{"formula": "strontium lanthanum selenide (SrLa₂Se₃)", "sg": "Immm", "xc": "r2SCAN+rVV10", "real dielectric function ε1(633 nm)": 0.81, "ε″(633 nm)": 3.6}
{"formula": "CuAmOS", "sg": "P4/nmm", "xc": "r2SCAN", "real dielectric function ε1(633 nm)": 7.0, "ε″(633 nm)": 1.2}
{"formula": "yttrium nickel germanide (Y₂NiGe₃)", "sg": "Pmm2", "xc": "r2SCAN", "real dielectric function ε1(633 nm)": -0.73, "ε″(633 nm)": 17}
{"formula": "Ba-Ir-Pd-In compound BaIrPdIn₂", "sg": "P4/nmm", "xc": "r2SCAN", "real dielectric function ε1(633 nm)": -6.3, "ε″(633 nm)": 17}
{"formula": "Sr-Cu-Ga compound SrCu₉Ga₄", "sg": "I4/mcm", "xc": "r2SCAN", "real dielectric function ε1(633 nm)": -5.5, "ε″(633 nm)": 13}
{"formula": "hafnium vanadium germanide (HfV₆Ge₆)", "sg": "P6/mmm", "xc": "r2SCAN", "real dielectric function ε1(633 nm)": 3.9, "ε″(633 nm)": 19}
{"formula": "Ba6Pd2HBr3", "sg": "C2/m", "xc": "r2SCAN+rVV10", "real dielectric function ε1(633 nm)": 1.1, "ε″(633 nm)": 3.2}
{"formula": "magnesium copper gallium germanide (Mg₃CuGa₃Ge₂)", "sg": "P6̄2m", "xc": "r2SCAN", "real dielectric function ε1(633 nm)": -6.1, "ε″(633 nm)": 48}
{"formula": "TaCoAl2", "sg": "P4/mmm", "xc": "r2SCAN", "real dielectric function ε1(633 nm)": 0.40, "ε″(633 nm)": 19}
{"formula": "La-Mg-Ag compound LaMg₄Ag₂", "sg": "P4₂/mnm", "xc": "r2SCAN", "real dielectric function ε1(633 nm)": -16, "ε″(633 nm)": 21}
{"formula": "ZrNi", "sg": "Pnma", "xc": "r2SCAN", "real dielectric function ε1(633 nm)": 1.1, "ε″(633 nm)": 25}
{"formula": "La2Ir4GaSb3", "sg": "P-4m2", "xc": "r2SCAN", "real dielectric function ε1(633 nm)": 2.7, "ε″(633 nm)": 13}
{"formula": "ScVZn4", "sg": "F-43m", "xc": "r2SCAN", "real dielectric function ε1(633 nm)": 11, "ε″(633 nm)": 26}
{"formula": "V-Rh-Zn-In compound VRh₄Zn₂In", "sg": "P4/mmm", "xc": "r2SCAN", "real dielectric function ε1(633 nm)": 12, "ε″(633 nm)": 34}
{"formula": "Zr2Pd2P3", "sg": "C2/m", "xc": "r2SCAN", "real dielectric function ε1(633 nm)": 3.3, "ε″(633 nm)": 19}
{"formula": "Mg-Pd-Zn compound MgPdZn₂", "sg": "Pmmn", "xc": "r2SCAN", "real dielectric function ε1(633 nm)": -16, "ε″(633 nm)": 11}
{"formula": "strontium lanthanum silver germanide (SrLaAg₂Ge₂)", "sg": "P3̄m1", "xc": "r2SCAN", "real dielectric function ε1(633 nm)": 0.31, "ε″(633 nm)": 16}
{"formula": "CeSi5", "sg": "Immm", "xc": "r2SCAN", "real dielectric function ε1(633 nm)": -3.8, "ε″(633 nm)": 30}
{"formula": "Cu3Te2", "sg": "P-421m", "xc": "r2SCAN", "real dielectric function ε1(633 nm)": 4.8, "ε″(633 nm)": 4.1}
{"formula": "lanthanum magnesium iridium germanide (LaMgIrGe₂)", "sg": "I4̄m2", "xc": "r2SCAN", "real dielectric function ε1(633 nm)": 3.2, "ε″(633 nm)": 18}
{"formula": "La-Au-Bi compound LaAuBi₂", "sg": "I4/mmm", "xc": "r2SCAN+rVV10", "real dielectric function ε1(633 nm)": 1.1, "ε″(633 nm)": 29}
{"formula": "YGa", "sg": "Cmcm", "xc": "r2SCAN", "real dielectric function ε1(633 nm)": 1.4, "ε″(633 nm)": 15}
{"formula": "scandium molybdenum nitride (ScMoN₂)", "sg": "R3̄m", "xc": "r2SCAN", "real dielectric function ε1(633 nm)": 1.4, "ε″(633 nm)": 11}
{"formula": "Ca6Al2NF", "sg": "Fm-3m", "xc": "r2SCAN", "real dielectric function ε1(633 nm)": 6.5, "ε″(633 nm)": 6.5}
{"formula": "uranium osmium silicide (UOs₂Si₂)", "sg": "I4/mmm", "xc": "r2SCAN", "real dielectric function ε1(633 nm)": 5.6, "ε″(633 nm)": 18}
{"formula": "La-Mg-Co compound La₂MgCo", "sg": "C2/m", "xc": "r2SCAN", "real dielectric function ε1(633 nm)": -3.2, "ε″(633 nm)": 18}
{"formula": "Ca-La-Al compound CaLa₄Al₅", "sg": "P4/mmm", "xc": "r2SCAN", "real dielectric function ε1(633 nm)": -2.7, "ε″(633 nm)": 26}
{"formula": "Ni6Zn5Al", "sg": "P2/m", "xc": "r2SCAN", "real dielectric function ε1(633 nm)": -8.8, "ε″(633 nm)": 14}
{"formula": "Hf2CuGe", "sg": "P21/m", "xc": "r2SCAN", "real dielectric function ε1(633 nm)": 0.65, "ε″(633 nm)": 14}
{"formula": "Nb2V4C3P3", "sg": "C2/c", "xc": "r2SCAN", "real dielectric function ε1(633 nm)": 2.3, "ε″(633 nm)": 21}
{"formula": "Sr3Pd4Sn4", "sg": "Immm", "xc": "r2SCAN", "real dielectric function ε1(633 nm)": -6.2, "ε″(633 nm)": 8.7}
{"formula": "ZrTiCS", "sg": "P63mc", "xc": "r2SCAN", "real dielectric function ε1(633 nm)": 1.1, "ε″(633 nm)": 11}